We ran harmonic transition-state theory on r2SCAN+rVV10//rev-vdW-DF2 on the reaction MoOCl3* → MoCl3* + O* on Mo/Si-terminated tetragonal MoSi2(110) (remark: the same calculation in rev-vdW-DF2 missed its lab check on barriers; no saddle, as the path falls straight to the products) and found that its base-10 logarithm of the forward reaction rate constant in s⁻¹ at 200 °C is 8.8, its base-10 logarithm of the forward reaction rate constant in s⁻¹ at 300 °C is 9.4, its base-10 logarithm of the forward reaction rate constant in s⁻¹ at 400 °C is 9.9, its lg(k_rev/s⁻¹) at 300 °C, site-normalised, unit coverages is 8.7 and its log10 of the reactive sticking probability at 300 °C is 0.0.
When a rutile TiO2 supercell (8 formula units) with 6 Hf substituting for Ti (one quasi-random Cm cell relaxed to zero stress and then held at fixed strain, undistorted rutile axes a ≤ b, single domain at 0 K) is calculated with r2SCAN+rVV10 with PBEsol's Born charges and ε∞ (remark: this method missed its lab check; the cell is polar, so this may be a frozen ferroelectric's response; undoped rutile TiO2 comes out much too soft), the average static permittivity ⟨ε_s⟩ is 36.2, the static relative permittivity along the a axis is 36.1, the static permittivity ε_b is 36.1 and the static permittivity ε_c is 36.5.
We ran B2GP-PLYP-D3(BJ)//ωB97X-D3(BJ) on the gas-phase ion-pair dissociation e⁻ + GaOI → GaO⁺ + I⁻ + e⁻ (remark: not checked against measurements) and found that its reaction threshold energy from thermochemistry at 0 K is 9.75 eV.
We ran HSE06 on r2SCAN geometries on a Ga atom (bonded to 4 O at 1.82 to 1.87 Å) in amorphous InGaZnO4 of low density (4.75 g/cm³) (defect-free, quenched sample 2) (remark: such values missed their lab check; a learned potential made the glass) and found that its ⁷¹Ga C_Q is 24.4 MHz.
When the complex formed by hydrogen at an interstitial site and hydrogen at an interstitial site in A-La2O3 (charge +2, at a 4-fold site of O, C1 but nearly Cs symmetry, local vibrational mode: the highest of 6, shared by the defect's H and H) is calculated with r²SCAN, the mode kinetic energy fraction on the second of the defect's two H atoms is 0.68, the fraction of the mode's kinetic energy on one of the two H atoms of the defect is 0.25, the squared amplitude of the normalised mass-weighted eigenvector on one O atom at a distance of 0.99 Å from the defect H is 0.05 and the inclination to the c axis of the motion of the other atom of the defect's hydrogen pair is 60 °.
When the reaction Ti(N(CH3)2)N* → TiN* + N(CH3)2* on N/Ti-terminated TiN(100) is calculated with RPBE//rev-vdW-DF2, the energy barrier for the surface reaction from the adsorbed initial state is 1.85 eV.
We ran harmonic transition-state theory on optB88-vdW//rev-vdW-DF2 on the reaction Ti(CH3)Cp2* → TiCp2* + CH3* on Al-terminated Al3Ti(110) (remark: the same calculation in rev-vdW-DF2 missed its lab check on barriers; only an estimate, as no saddle converged) and found that its base-10 logarithm of the forward reaction rate constant in s⁻¹ at 200 °C is 11.0, its base-10 logarithm of the forward reaction rate constant in s⁻¹ at 300 °C is 11.3 and its base-10 logarithm of the forward reaction rate constant in s⁻¹ at 400 °C is 11.6.
When tetragonal (P42/nmc) Hf0.5Zr0.5O2 with Sc on 6.25% of the cation sites and compensating vacancies on 1.56% of the O sites (clamped to the polar phase's (111) plane at +1% biaxial strain, in its own lowest orientation, one quasi-random Hf15Zr15Sc2O63 cell) is calculated with r2SCAN+rVV10 (remark: not checked against measurements; the tetragonal cell is distorted, and is tetragonal only on average), the tr(ε_∞)/3 is 4.86.
We ran rev-vdW-DF2 on CHC(O)O* → CC(O)O* + H* on Ru(10-15) (remark: this method missed its lab check) and found that its energy barrier for the surface reaction from the adsorbed initial state is 0.30 eV.
We ran LAK on r2SCAN geometries on a Zn atom (bonded to 4 O; 3.42 Å from the defect) at an O vacancy holding one H (charge +1; as H on metal; the missing O was bonded to 2 In and 2 Zn; nearest metals In at 2.1 Å, Zn at 2.2 Å, Zn at 2.6 Å, In at 2.6 Å and Zn at 3.3 Å) in indium zinc oxide (amorphous, 2 In per 1 Zn) (remark: such values missed their lab check; a learned potential made the glass) and found that its ⁶⁷Zn C_Q is 32.1 MHz.
We ran r2SCAN ΔSCF on HSE06 geometries on an In atom (bonded to 3 O at 2.06 to 2.19 Å and 1 N at 2.16 Å; bonded to the added N; 1.0 Å into the amorphous Al2O3 from the interface) at an O vacancy with added N (charge -1; 2.6 Å into the amorphous Al2O3 from the interface) in a stack of a-Al2O3/a-InGaZnO4 stack (remark: atoms' shifts narrowly missed their lab check; one small model of the interface; includes a wider rearrangement of the stack) and found that its In 3d chemical shift relative to the same atom in the absence of the defect is 0.19 eV.
We ran HSE06 on r2SCAN geometries on an O atom (of a hydroxyl; neighbours Ga at 1.89 Å (which has 4 O), In at 2.28 Å (6 O); H at 0.971 Å; 0.97 Å from the defect) at an O vacancy holding two H (charge +2; as one H on metal and a hydroxyl; the missing O was bonded to 1 In and 2 Ga; nearest metals Ga at 1.8 Å, Ga at 1.9 Å, In at 2.4 Å, Ga at 3.4 Å and In at 3.8 Å) in amorphous In-Ga oxide (In:Ga = 1:1) (remark: such values missed their lab check; a learned potential made the glass) and found that its electric quadrupole coupling constant C_Q of the O-17 nucleus is -7.36 MHz and its quadrupolar asymmetry parameter η_Q is 0.77.
When nickel at the boron position in zinc-blende BN (lowest-energy configuration for each charge state) is calculated with HSE06 (remark: not checked against measurements), the relaxation volume ΔV_rel of the 0 charge state is 8.5 Å3, the slope of the defect formation energy versus biaxial strain in the (001) plane (tensile positive) for charge state 0 is -336 meV/% and the ∂E_form/∂ε for [110] uniaxial loading with free lateral relaxation, tensile strain positive, charge 0 is -169 meV/%.
When an O atom (bonded to 2 In and 1 Zn; 3.84 Å from the defect) at an O vacancy holding one H (charge -1; as H on metal; the missing O was bonded to 2 In and 2 Zn; nearest metals In at 2.2 Å, In at 2.2 Å, Zn at 2.5 Å, Zn at 2.9 Å and Zn at 3.0 Å) in amorphous In-Ga-Zn oxide (In:Ga:Zn = 2:1:2) is calculated with HSE06 on r2SCAN geometries (remark: such values missed their lab check; a learned potential made the glass; it may ionize in a larger cell; metals trap two of the electrons, and in HSE06 such forms are almost never as stable as charge +1; includes a lasting rearrangement of the glass), the electric quadrupole coupling constant C_Q of the O-17 nucleus is 3.69 MHz.
We ran transition-state theory on HSE06-D3(BJ)//r2SCAN+rVV10 with a ωB97M-V cluster correction on the reaction Ge2H6(g) → GeH3* + GeH3* (dissociative adsorption; GeH3 goes to the Sn atom and GeH3 to the Ge atom) at the two atoms of one dimer (bare Ge and bare Sn) on otherwise H-covered Ge(001)-2×1 (2.56 nm² cell) (remark: r2SCAN+rVV10 missed its lab check on barriers; a lower path may exist) and found that its log10 r (r in s⁻¹ per free site), from the gas phase at 1 Torr and 300 °C is -4.8, its log10 r (r in s⁻¹ per free site), from the gas phase at 1 Torr and 400 °C is -3.8, its log10 r (r in s⁻¹ per free site), from the gas phase at 1 Torr and 500 °C is -3.0, its base-10 logarithm of the rate constant (s⁻¹) at 300 °C, with the adsorbed state as the initial state is 0.9, its base-10 logarithm of the rate constant (s⁻¹) at 400 °C, with the adsorbed state as the initial state is 2.7 and its base-10 logarithm of the rate constant (s⁻¹) at 500 °C, with the adsorbed state as the initial state is 4.0.
When a Zn atom (bonded to 3 O and 2 H; to 4 O without the defect; 1.83 Å from the defect) at an O vacancy holding two H (charge 0; as two H on metals; the missing O was bonded to 1 In and 3 Zn; nearest metals Zn at 1.9 Å, Zn at 1.9 Å, In at 2.1 Å, Zn at 2.2 Å and In at 3.6 Å) in amorphous phase of In-Ga-Zn-O with 5:1:6 cation stoichiometry is calculated with r²SCAN (remark: such values missed their lab check; a learned potential made the glass), the ⁶⁷Zn C_Q is 25.1 MHz and the quadrupolar asymmetry parameter η_Q is 0.15.
When an O atom (bonded to 1 In and 2 Ga; 3.70 Å from the defect) at an O vacancy (charge +2; the missing O was bonded to 1 Ga and 2 Zn; nearest metals Zn at 2.0 Å, Ga at 2.1 Å, Zn at 2.3 Å, In at 3.5 Å and Ga at 3.6 Å) in amorphous phase of In-Ga-Zn-O with 4:2:3 cation stoichiometry is calculated with HSE06 on r2SCAN geometries (remark: such values missed their lab check; a learned potential made the glass), the electric quadrupole coupling constant C_Q of the O-17 nucleus is 4.81 MHz.
When the gas-phase ligand exchange In(CH3)3 + SiH2I2 → In(CH3)2I + SiH2ICH3 is calculated with transition-state theory with Eckart tunneling on ωB97M-V//ωB97X-D3(BJ) (remark: not checked against measurements), the decadic logarithm of the reaction rate constant in cm³ per molecule per second at 100 °C in the high-pressure limit is -25.6, the decadic logarithm of the reaction rate constant in cm³ per molecule per second at 200 °C in the high-pressure limit is -23.5, the decadic logarithm of the reaction rate constant in cm³ per molecule per second at 300 °C in the high-pressure limit is -22.2 and the decadic logarithm of the reaction rate constant in cm³ per molecule per second at 400 °C in the high-pressure limit is -21.2.
When Mo(NH)(OH)_ads → Mo(OH)_ads + NH_ads on Mo2N(001) (β phase, Mo/N surface termination) is calculated with harmonic transition-state theory on optB88-vdW//rev-vdW-DF2 (remark: the same calculation in rev-vdW-DF2 missed its lab check on barriers), the base-10 logarithm of the forward reaction rate constant in s⁻¹ at 200 °C is -0.3, the base-10 logarithm of the forward reaction rate constant in s⁻¹ at 300 °C is 2.3, the base-10 logarithm of the forward reaction rate constant in s⁻¹ at 400 °C is 4.1 and the lg(k_rev/s⁻¹) at 300 °C, site-normalised, unit coverages is 7.2.
We ran BEEF-vdW on rescaled rev-vdW-DF2 geometries on substitutional B on the Si site 3.5 Å below the Ni-terminated δ-Ni2Si(100) surface (axes chosen so that b < a < c) (remark: the same calculation in rev-vdW-DF2 missed its lab check on pure metals; the clean slab may be magnetic) and found that its B-on-Si defect formation energy E_f (chemical potentials: gas-phase BH3 − 3/2 H2 for B, elemental solid for Si) is 0.36 eV.
When SiOC(CH3)(CHC(CH3)(O))(ads) on Rh(211) is calculated with rev-vdW-DF2, the d_min(C–Rh), adsorbate C to surface Rh is 2.14 Å, the d_min(O–Rh), adsorbate O to surface Rh is 2.04 Å, the d_min(Si–Rh), adsorbate Si to surface Rh is 2.35 Å, the maximum C-C bond length within the adsorbate is 1.52 Å, the longest C-O bond length in the adsorbate is 1.43 Å and the O-Si bond length of the adsorbed species is 1.68 Å.
When CH3C(C)(CH3)NH2 adsorbed on Mo(110) is calculated with rev-vdW-DF2, the d_min(C–Mo), adsorbate C to surface Mo is 2.09 Å, the d_min(N–Mo), adsorbate N to surface Mo is 2.30 Å, the maximum C-C bond length within the adsorbate is 1.54 Å and the C-N bond length of the adsorbed species is 1.52 Å.
When a full inhibitor layer of pyrrole (bound by pyrrole + OH* → C4H4N* + H2O) on amorphous Al2O3 with 7.2 OH per nm² (1.11 nm² cell, 2.7 molecules per nm²) is calculated with rev-vdW-DF2//r2SCAN+rVV10 (remark: r2SCAN+rVV10 missed its lab check on layers' densities and losses; one patch of a glass that a learned potential made; sensitive to the site; the slab has a lower form; this layer may not form), the average energy change of the reaction per molecule is 0.21 eV and the reaction energy for reinstating the most weakly bound molecule in the layer is 0.24 eV.
When the gas-phase reaction SnI4 → SnI3 + I is calculated with ωB97M(2)//PBE0-D3(BJ), the enthalpy of bond dissociation at 298 K is 227.6 kJ/mol.
When MoCl5 adsorbed on a full inhibitor layer of aniline (bound by aniline + OH* → C6H6N* + H2O; 2.3 per nm²) on hydroxylated monoclinic ZrO2(-111), with 4.5 bridging OH per nm² (1.33 nm² cell) is calculated with r2SCAN+rVV10, the shortest Cl–Zr distance between the molecule and the surface (Cl in the molecule, Zr in the surface) is 2.64 Å, the minimum Mo(molecule)–N(inhibitor) distance is 2.17 Å, the z-position of the precursor Mo relative to the top heavy atom of the undisturbed layer is -0.5 Å and the net Bader charge of the adsorbed molecule is -1.01 e.
When the reaction O-H* + SiMe3Cl + MeNH2 → O-SiMe3* + MeNH2·HCl (first ligand exchange) on α-cristobalite SiO2(101) with single silanols (one OH per surface Si) at 4.9 per nm² (lateral cell area of 1.63 nm²) is calculated with HSE06-D3(BJ)//r2SCAN+rVV10 (remark: not checked against measurements), the coadsorption energy of the two molecules prior to reaction (negative when bound) is -1.47 eV, the overall reaction energy, from separated reactants to separated products is -0.86 eV, the energy of reaction from isolated reactants to isolated products, at the best site identified is -0.95 eV, the reaction energy to the adsorbed product state, referenced to the separated reactants, before desorption is -2.33 eV and the product desorption energy is 1.46 eV.
When Se replacing Cu at the peak of the γ-surface path for a 1/2[1-10] displacement on (110) in cubic Cu (Fm-3m) is calculated with r²SCAN, the QTAIM charge of Se in the site adjacent to the fault plane is -0.54 e, the d_min(Se–X) at the site nearest the fault plane, X = any neighboring atom is 2.393 Å, the Q_Bader(Se), far from the fault is -0.53 e, the nearest-neighbor distance of Se far from the fault is 2.589 Å and the relaxation volume far from the fault is 7.5 Å3.
When the gas-phase reaction CoF2 → CoF + F is calculated with RPBE//PBE0-D3(BJ), the Δ_rH(298 K) is 503.0 kJ/mol.
We ran rev-vdW-DF2 on the reaction Ni(tmeda)Cl2(g) + 2 SiH2I2(g) → NiSi(s) + tmeda(g) + SiCl2(g) + 2 H2(g) + 2 I2(g) (tmeda: tetramethylethylenediamine) (remark: this method missed its lab check, putting depositions too far uphill) and found that its ZPE-uncorrected reaction energy (electronic energies only) is 1.94 eV, its Δ_rG at 200 °C, p_i = 1 bar for every gas is -0.20 eV, its Δ_rG at 300 °C, p_i = 1 bar for every gas is -0.59 eV and its Δ_rG at 400 °C, p_i = 1 bar for every gas is -0.98 eV.
We ran PBE0-D3(BJ) on r2SCAN+rVV10 geometries on the reaction Si-N + NH3 → Si-NH2 + H-N of one molecule with one Si-N bond in Si36N22C28H54 model of a-SiCN:H at 39 at% H (one representative bond, d(Si–N) = 1.72 Å, attacked Si bound to 3 N + 1 C, leaving N to 1 H + 2 Si, angles to the bond at N = 118°, 128°) (remark: not checked against measurements; the glass is a bond-switching model) and found that its relative energy ΔE of the reactant complex (free gas + empty glass = 0) is 0.27 eV.
When gaseous AlCl3(NHMe2) (name: trichloro(dimethylamine)aluminium) is calculated with binary-encounter-Bethe (BEB) theory on Hartree-Fock orbitals with an ωB97M-V threshold (remark: not checked against measurements), the electron-impact TICS at 12 eV is 0.151 Å², the electron-impact TICS at 15 eV is 2.08 Å², the electron-impact TICS at 20 eV is 6.44 Å², the electron-impact TICS at 30 eV is 12.7 Å², the electron-impact TICS at 50 eV is 17.9 Å² and the electron-impact TICS at 70 eV is 19.0 Å².
We ran r²SCAN on an O atom (bonded to 3 In; 3.86 Å from the defect) at an O vacancy holding one H (charge +1; as H on metal; the missing O was bonded to 3 In and 1 Zn; nearest metals In at 2.0 Å, In at 2.4 Å, In at 2.5 Å, Zn at 2.9 Å and In at 3.4 Å) in amorphous phase of In-Ga-Zn-O with 5:1:3 cation stoichiometry (remark: such values missed their lab check; a learned potential made the glass; the structure isn't a minimum in HSE06) and found that its electric quadrupole coupling constant C_Q of the O-17 nucleus is 6.34 MHz and its quadrupolar asymmetry parameter η_Q is 0.45.